Na4OBrI (space group I4mm) by MGGAC → calculated direct gap Eg,dir 3.403 eV
MgLiP (space group F-43m), fixed LiMgAs cell by GLLB-SC → calculated direct gap Eg,dir 3.760 eV
Mg2SO (space group Cmmm) by DFT-LDA → calculated direct gap Eg,dir 2.053 eV
SnSSe (space group P21/m) by evGW@r2SCAN → calculated direct gap Eg,dir 2.070 eV